rSCAN gives ordered Ga0.75Al0.25As0.25Sb0.75 in Pmm2 a calculated direct gap E_g,dir of 0.649 eV.

HISS+SOC gives CaZrPbO5 in P-1 a calculated direct gap E_g,dir of 3.951 eV.

SCAN gives HfPtSSe3 in P3m1 (ε_biax = +4.5% in the (0001) plane, all other strains zero) a calculated direct gap E_g,dir of 1.139 eV.

DD-r2SCANH predicts that ordered Mg0.25Cd0.75S in P3m1 has a calculated direct gap E_g,dir of 3.204 eV.